1. YAgSSe in Cmm2, neutral yttrium monovacancy (V$_{\mathrm{Y}}$) (next to 4 S and 2 Se), supercell size: 32 atoms, reference: pure elements: optB88-vdW (remark: doubtful: it includes the strain energy of another functional's geometry) formation energy 7.76 eV